Calculated properties

| Formula | Case | Theory | Remark | Result |
|---|---|---|---|---|
| hydroxylated cubic bixbyite In2O3(111) (3.4 bridging OH/nm²) | Sn atom (in C6H18N3Sn; bonded to 3 N, and to O of the surface) of the adsorbed product of the step O-H* + Sn(NMe2)4 → O-Sn(NMe2)3* + HNMe2, coverage 0.56 per nm² | PBEsol ΔSCF on r²SCAN+rVV10 geometries | its lab check passed, but had no case like this; its calibration, in a metal, may not carry over; the product may have lower forms | core-level Sn 3d5/2 binding energy (from the vacuum level of the adsorbate-free surface, calibrated to one measured line) 490.86 eV |
| OH/H-terminated Ge(100)-(2×1) (one of each per dimer, all OH on the same side of the dimer row) | Sn atom (in C6H18N3Sn; bonded to 3 N, and to O of the surface) of the adsorbed product of the step O-H* + Sn(NMe2)4 → O-Sn(NMe2)3* + HNMe2, coverage 0.78 per nm² | r²SCAN ΔSCF on r²SCAN+rVV10 geometries | its lab check passed, but had no case like this; its calibration, in a metal, may not carry over; the product may have lower forms; less sure, as electrons probably drifted into a level that the hole pulls down | core-level Sn 3d5/2 binding energy (from the vacuum level of the adsorbate-free surface, calibrated to one measured line) 491.18 eV |
| hydroxylated rutile SnO2(110), 4.7 OH_t and 4.7 OH_b per nm² | surface Sn atom (bonded to 5 O, and to O of the adsorbate; 1.9 Å below the adsorbate-free surface's top heavy atom) beside the adsorbed product of the step OH* + HCOOH → O2CH* + H2O, coverage 0.78 per nm² | r²SCAN ΔSCF on r²SCAN+rVV10 geometries | its lab check passed, but had no case like this; its calibration, in a metal, may not carry over; the product may have lower forms | core-level Sn 3d5/2 binding energy (from the vacuum level of the adsorbate-free surface, calibrated to one measured line) 492.39 eV |
| pristine (010) facet of Pnma NiSi (smallest lattice constant b) | Sn atom (bonded to 4 N, and to Si and Ni of the surface) of intact adsorbed Sn(NMe2)4, coverage 0.44 per nm² | PBEsol ΔSCF on r²SCAN+rVV10 geometries | its lab check passed, but had no case like this; the thin slab distorts; the surface is metastable, as it has a lower form; its calibration, in a metal, may not carry over; at best metastable, as a reacted form is lower | core-level Sn 3d5/2 binding energy (from the Fermi level, calibrated to one measured line) 485.08 eV |